DFT results

TiAl₃ [I4/mmm], dilute Nb solute by r2SCAN (remark: it replaces Ti) -> heat of solution at saturation 0.03 eV, change of volume 0.5 Å³ per solute atom